DFT results

formula; system; functional; remark; interatomic potential energy U(r) at r = 1 Å [eV]; interatomic potential energy U(r) at r = 1.6 Å [eV]; interatomic potential energy U(r) at r = 2 Å [eV]
iron–tungsten neutral-atom pair in isolation; lowest-lying state found, measured from the free-atom dissociation limit; scalar-relativistic MP2; "not checked against measurements; lacks spin-orbit coupling, which matters here"; 118.8; -3.535; -0.175